## amorphous HfO<sub>2</sub> with 6.7 OH/nm², reaction [C2H3O2]* + HfCp2Cl2 → Cl* + [C2H3O2]Hf(C5H5)2Cl* (HfCp2Cl2 = dichlorobis(cyclopentadienyl)hafnium) at a full inhibitor layer of acetic acid (bound by AcOH + OH* → C2H3O2* + H2O; 6.7 per nm²), A = 1.19 nm² per cell
r2SCAN+rVV10 results
remark: not checked against measurements; in the adsorbed product the ligand only bridges to the surface; one patch of a glass that a learned potential made
energy change of reaction from isolated reactants to adsorbed products: 0.24 eV

## amorphous carbon-doped silicon oxide (SiCOH) with a methyl/Si molar ratio of two thirds (represented by Si<sub>27</sub>C<sub>18</sub>O<sub>45</sub>H<sub>54</sub>), reaction Si-CH3 + H2O → Si-OH + CH4 of one molecule with one Si-CH3 bond, one typical bond, r = 1.83 Å, θ(Si–C–X) = 108°/111°/113°, nearest neighbors of attacked Si: 3 O and 1 C, of leaving C: 3 H and 1 Si
r2SCAN+rVV10 results
remark: this method missed its lab check on reaction energies; the glass is a bond-switching model
reaction energy ΔE (from the isolated molecule and bare glass, byproduct released as gas, negative if favorable): -1.31 eV

## bare W(110), reaction MoF6 → MoF5* + F* at a full inhibitor layer of acetylacetone (enol) (bound by Hacac → C5H7O2* + ½ H2; 2.7 per nm²), less one molecule per cell,, 1.48 nm² cell
optB88-vdW//r2SCAN+rVV10 results
remark: not checked against measurements
energy change of reaction from isolated reactants to adsorbed products: -4.19 eV

## otherwise clean Ge(001)-2×1, strained by −3.0% in its plane, reaction Cl* + H* → HCl(g) (recombinative desorption) at the two atoms of one dimer (Ge-Cl and Ge-H), 2.41 nm² cell
HSE06-D3(BJ)//r2SCAN+rVV10 results
remark: not checked against measurements
reaction energy with products at infinite separation: 1.87 eV
ΔE(ads. products), pre-desorption reaction energy: 1.53 eV
E<sub>des</sub> of the gaseous product: 0.34 eV